Calculated properties

Compound & Space group & Case & Theory & Remark & Result \\
\hline
β-Si3N4 & P63/m & Ge on Si's site next to Hf on Si's site, net spin 1 μB at charge -1 and 0 μB at charge -2, in a metastable form at charge -2 & DFT (r2SCAN) & one charge is never the lowest (negative U); such values missed their lab check & energy released on relaxing charge state -1 from the equilibrium geometry of charge state -2 to its own 1.54 eV; S$_{HR}$ in charge state -1, from the geometry of charge state -2 30; ħΩ (charge -1, -1/-2 configuration coordinate) 47 meV; energy released on relaxing charge state -2 from the equilibrium geometry of charge state -1 to its own 1.12 eV; S$_{HR}$ in charge state -2, from the geometry of charge state -1 20; ħΩ (charge -2, -1/-2 configuration coordinate) 50 meV \\
metathesis reaction GaH$_{2}$(CH$_{3}$) + AlH$_{3}$ → GaH$_{3}$ + AlH$_{2}$(CH$_{3}$) in the gas phase & - & - & ωB97M-V//ωB97X-D3(BJ) & - & κ$_{Eck}$ at 100 °C for the highest-lying TS 1; κ$_{Eck}$ at 200 °C for the highest-lying TS 1; κ$_{Eck}$ at 300 °C for the highest-lying TS 1; κ$_{Eck}$ at 400 °C for the highest-lying TS 1 \\
zircon (ZrSiO$_{4}$) & - & F–vacancy defect pair (FO–VSi), in the q = -3 charge state & DFT (r2SCAN) & such values missed their lab check, which had only other elements & ΔE$_{B}$(Zr 3d) w.r.t. perfect bulk (initial-state approx., 1 atom, 2.4 Å from defect center) -1.15 eV; ΔE$_{B}$(Zr 3d) w.r.t. perfect bulk (initial-state approx., 1 atom, 2.8 Å from defect center) -0.70 eV; ΔE$_{B}$(Zr 3d) w.r.t. perfect bulk (initial-state approx., 1 atom, 3.3 Å from defect center) -1.65 eV; initial-state Zr 3d core-level binding-energy shift relative to the perfect crystal, averaged over 2 atoms 3.9 Å from the defect center -1.63 eV; ΔE$_{B}$(Zr 3d) w.r.t. perfect bulk (initial-state approx., 1 atom, 4.0 Å from defect center) -1.40 eV \\
Al on the Hf sublattice at the 180° domain boundary on (010) in polar orthorhombic Hf$_{0.5}$Zr$_{0.5}$O$_{2}$ (Pca2_1, No. 29) & - & tetragonal pattern maintained, polar layers aligned, layer-by-layer cation ordering along c, -1% biaxial strain orthogonal to the polar axis, defect charge q = -1, located at (0, 0, 0) of the non-polar parent cell, one defect per 53 Å² of wall, oxygen staying within its cation tetrahedron as the wall moves & HSE06 on r2SCAN+rVV10 geometries & not checked against measurements & DW migration barrier, defect-free, same wall area 0.094 eV \\
PtSi thermal ALD (Pt(CH$_{3}$)$_{2}$(CO)$_{2}$ → SiH$_{2}$I$_{2}$ pulse sequence) on PtSi(011) (Si-terminated, b < a < c) & - & doses: 10 Pa for 2 s then 100 Pa for 10 s, with 5 s purges & a mean-field microkinetic model on RPBE//rev-vdW-DF2 (worse than guessing on published processes) & this model missed its lab check; growth from the precursor alone may be false; the model has no sink for the precursor's carbon, so any that stays limits growth; saturation is unsure, as dense layers rebuild the surface; no growth of PtSi; that may be false, as this functional puts deposition too far uphill & net per-cycle Pt growth at 100 °C 0.00 atoms/nm²; net per-cycle Si growth at 100 °C 0.00 atoms/nm² \\
Ge(111):H & - & reaction GaCH3(g) + H* → GaH(CH3)* (insertion in a surface bond) at a surface Ge atom, cell cross-section 1.25 nm² parallel to the surface & transition-state theory on rev-vdW-DF2//r2SCAN+rVV10 & not checked against measurements & lg(r/s⁻¹) per free surface site, gas → TS, 1 Torr, 300 °C 0.6; lg(r/s⁻¹) per free surface site, gas → TS, 1 Torr, 400 °C 0.9; lg(r/s⁻¹) per free surface site, gas → TS, 1 Torr, 500 °C 1.1; base-10 logarithm of the rate constant (s⁻¹) at 300 °C, with the adsorbed state as the initial state 9.1; base-10 logarithm of the rate constant (s⁻¹) at 400 °C, with the adsorbed state as the initial state 9.5; base-10 logarithm of the rate constant (s⁻¹) at 500 °C, with the adsorbed state as the initial state 9.8 \\
4H-SiC(0001) surface with every top-layer Si capped by one H, after 6.1 H per nm² are exchanged for Br & - & reaction H(surface) + HBr(g) → Br(surface) + H2(g), simulation cell with a 0.98 nm² cross-section parallel to the surface & rev-vdW-DF2//r2SCAN+rVV10 & r2SCAN+rVV10 missed its lab check on metals; on the hexagonally stacked one of this polytype's two terraces & coverage-averaged reaction energy, 0 → this coverage -0.71 eV; average reaction energy from 3.1 per nm² to this coverage -0.50 eV \\
substitutional F at the O site in a-InGaZnO with In:Ga:Zn = 2:1:2 & - & where the host O had one 1.82 Å bond to Ga and three bonds to In of 2.17, 2.27 and 2.31 Å & HISS & a learned potential made the glass; not checked against measurements; one site in one model & Fermi level, counted upwards from the conduction band minimum, at which the ion takes two electrons and parts into a neutral O vacancy and a distant ion (charge +1) 0.71 eV \\